monoclinic As1 Ru1 Se1 in P21/c by DFT (LDA) (remark: doubtful: it includes the strain energy of another functional's geometry) => ΔEf -0.46 eV/atom
Mg4SeTe3 in I-42m, -0.8% biaxial strain in the (001) plane by DFT (LDA) => volume 30.2 Å^3/atom